AlN, pair made of Ca replacing Al and Ca replacing Al, charge 0, spin 1, about C1 symmetry, nucleus: Ca with 5 N at 2.16 to 2.70 Å, part of the defect, 2.27 Å from the atom with the most spin by DD-PBE0 on HSE06 geometries => calcium-43 NQCC 3.57 MHz, integrated spin magnetization in the atom's Voronoi volume 0.052 electrons
amorphous In-Ga-O with In:Ga = 1:2, O atom (neighbours Ga at 1.84 Å (which has 4 O), Ga at 1.92 Å (3 O), In at 2.11 Å (5 O); 2.52 Å from the defect) at an O vacancy holding one H (charge -1; as H on metal; the missing O was bonded to 1 In and 2 Ga; nearest metals Ga at 1.8 Å, In at 2.1 Å, Ga at 2.4 Å, In at 3.0 Å and Ga at 3.6 Å) by LAK ΔSCF on r2SCAN geometries (remark: not checked against measurements; a learned potential made the glass; it may ionize in a larger cell; metals trap two of the electrons, and in HSE06 such forms are almost never as stable as charge +1; without the cell's charged background, about 0.2 eV higher per unit of positive charge) => O 1s core-level binding energy shift relative to the O average in the defect-free film 0.57 eV
an extra Ge atom in amorphous Ta40W35Si25, relaxed from the largest voids, mean over sites by PBEsol on r2SCAN geometries (remark: the same calculation in r2SCAN missed its lab check; a learned potential made the glass; an estimate, as the glass settled further at some sites; the glass settled further at some sites; single hops understate the barrier to diffusion) => E_sol at the saddle point of the easiest hop, referenced to bulk Ge 1.95 eV
amorphous In-Ga-Zn oxide (In:Ga:Zn = 1:1:2), O atom (bonded to 2 Ga and 1 Zn; 2.91 Å from the defect) at interstitial H (charge -1; as a hydroxyl; nearest metals Zn at 2.4 Å, Zn at 2.5 Å, Zn at 2.5 Å, Ga at 2.5 Å and Zn at 2.9 Å) by LAK on r2SCAN geometries (remark: such values missed their lab check; a learned potential made the glass; it may ionize in a larger cell; metals trap two of the electrons, and in HSE06 such forms are almost never as stable as charge +1) => C_Q(¹⁷O) 5.01 MHz
gas-phase ligand exchange Pt(MeCp)(CH3)3 + SiH(CH3)3 → PtH(MeCp)(CH3)2 + Si(CH3)4 by PW6B95-D3(BJ)//ωB97X-D3(BJ) (remark: not checked against measurements; part of the path wasn't followed, so the barrier may be higher; a far lower saddle may exist) => ΔH‡(298 K) relative to separated reactants on the singlet surface 179.2 kJ mol⁻¹
Ge-O hydrolysis step in acidic wet etching of SiGe (modeled by the Ge(SiH3)3-OH cluster) with aqueous H3O⁺, 3 further explicit waters, etchant at 1 mol/L, associative path by ωB97M-V/SMD//B3LYP-D4 (remark: this method missed its lab check) => Gibbs free energy barrier at 25 °C (largest rise from the reactants or any preceding minimum) 35.1 kJ mol⁻¹, decadic logarithm of the Eyring–Polanyi rate per bond in s⁻¹ at 25 °C with etchant at 1 mol dm⁻³ 6.6, log10 of the bimolecular Eyring rate constant per bond (L mol⁻¹ s⁻¹, 25 °C, dilute limit) 6.6
bulk ZrF4 (space group C2/c), etch reaction ZrF4(s) + 2 CH3CN(g) → ZrF4(CH3CN)2(g) by rev-vdW-DF2//r2SCAN+rVV10 (remark: only r2SCAN+rVV10 has a lab check's verdict) => ΔE_rxn per atom removed (overall reaction) 0.77 eV
IrAl3 (space group #194), freestanding 0.64-nm-thick (11-20)-oriented thin film, 3 atomic layers by PBEsol on rescaled r2SCAN geometries (remark: not checked against measurements) => energy per atom relative to the bulk crystal at 0 K 0.444 eV/atom, effective surface energy γ_eff at 0 K (excess energy per nominal area) 1.49 J m⁻²